Computed values

DFT (r2SCAN) predicts that a Nb_Mo center (site 2 of 2) in intermetallic Mo2Ir5Pt [Amm2, No. 38] (1 of 8 replaced) has a DOS within ~0.4 eV of EF of 0.675 states/eV per atom. DFT (PBEsol) gives a neutral Al_W center in intermetallic W2Al5 [P4/mbm, No. 127] (simulation box of 42 atoms) a DOS within ~0.4 eV of EF of 0.387 states/eV per atom. rVV10 gives Mo9Nb3S6As2Se16 [P31m, No. 157] (dopants on nearby sites) a DOS within ~0.4 eV of EF of 0.414 states/eV per atom and an E_int of the pair (< 0 for attraction) of -0.021 eV. HISS predicts that a neutral Y_i center in yttrium copper selenide (Y2CuSe) [P21/m, No. 11] (simulation box of 32 atoms) has a DOS within ~0.4 eV of EF of 0.448 states/eV per atom. DFT (PBEsol) gives a Ni_Fe center in intermetallic ScFe4Al8 [I4/mmm, No. 139] (1 of 8 replaced) a DOS within ~0.4 eV of EF of 0.562 states/eV per atom, a spin polarisation of the electronic states near the Fermi level of -20.59 %, a total magnetization of the cell of 8.154 μB and a highest spin magnetic moment among all atomic sites of 1.516 μB. DFT (PBEsol) gives a neutral Se vacancy in Fe2Te3Se [Pm] (24-atom cell) a DOS within ~0.4 eV of EF of 0.656 states/eV per atom. vdW-DF-cx gives a Ti_Mo center (site 2 of 3) in intermetallic NbVMo6 [P4/mmm, No. 123] (1 of 24 replaced) a DOS within ~0.4 eV of EF of 0.603 states/eV per atom. DFT (r2SCAN) gives a Bi_Sn center (site 1 of 2) in tin germanide (SnGe4) [Cm, No. 8] (1 of 6 replaced) a DOS within ~0.4 eV of EF of 0.160 states/eV per atom. DFT (LDA) predicts that tungsten molybdenum carbide (W3MoC4) [P-6m2, No. 187] has a DOS within ~0.4 eV of EF of 0.184 states/eV per atom. EV93 predicts that a Si_Al center in intermetallic FeCu2Al4 [I4/mmm, No. 139] (1 of 20 replaced) has a DOS within ~0.4 eV of EF of 0.464 states/eV per atom. r2SCAN+SOC predicts that a Sn_Zn center in intermetallic Mg3PtPd2Zn3 [P-62m, No. 189] (1 of 9 replaced) has a DOS within ~0.4 eV of EF of 0.334 states/eV per atom. DFT (PBEsol) predicts that CaIr2RhAl4 [R-3m] has a DOS within ~0.4 eV of EF of 0.293 states/eV per atom. hybrid DFT (HSE06) gives cesium lead palladium chloride (Cs2PbPdCl6) [Fm-3m, No. 225] a DOS within ~0.4 eV of EF of 0.331 states/eV per atom. DFT (PBEsol) predicts that a neutral v_Si center (site 5 of 6) in iridium nickel silicide (Ir3Ni5Si8) [Cm, No. 8] (simulation box of 32 atoms) has a DOS within ~0.4 eV of EF of 0.302 states/eV per atom. r2SCAN+D3(BJ) gives barium arsenide (Ba5As2) [C2/c, No. 15] a DOS within ~0.4 eV of EF of 0.834 states/eV per atom. DFT (PBEsol) predicts that lanthanum platinum silicide (LaPt2Si2) [Fmmm, No. 69] has a DOS within ~0.4 eV of EF of 0.621 states/eV per atom. hybrid DFT (HSE06) gives a neutral Va_Cr center (next to 4 Cr and 4 V) in intermetallic VCr3 [Cmcm, No. 63] (simulation box of 32 atoms) a DOS within ~0.4 eV of EF of 0.523 states/eV per atom. DFT (r2SCAN) predicts that a Zn_Cu center in intermetallic Pt3Cu2 [P-3m1, No. 164] (1 of 14 replaced) has a DOS within ~0.4 eV of EF of 0.733 states/eV per atom. HSE12 predicts that a neutral Va_V center in intermetallic VPd2Zn [P4/mmm, No. 123] (simulation box of 32 atoms) has a DOS within ~0.4 eV of EF of 0.371 states/eV per atom. DFT (LDA) predicts that a neutral H_i center in VNbCSn [P-3m1, No. 164] (simulation box of 32 atoms) has a DOS within ~0.4 eV of EF of 0.614 states/eV per atom. hybrid DFT (HSE06) gives O substituting for F in PtAgF6 [P-31c] (8.33% O) a DOS within ~0.4 eV of EF of 0.252 states/eV per atom. hybrid DFT (HSE06) gives a neutral v_Ru center (12-fold site) in hafnium ruthenium germanide (Hf4Ru7Ge6) [Im-3m, No. 229] (simulation box of 34 atoms) a DOS within ~0.4 eV of EF of 0.350 states/eV per atom. MS-B86bl predicts that chromium nickel boride (Cr2NiB2) [Immm, No. 71] has a DOS within ~0.4 eV of EF of 0.580 states/eV per atom. BEEF-vdW predicts that a Sn_Zr center in ZrHf4C4N [R3m, No. 160] (1 of 4 replaced) has a DOS within ~0.4 eV of EF of 0.164 states/eV per atom.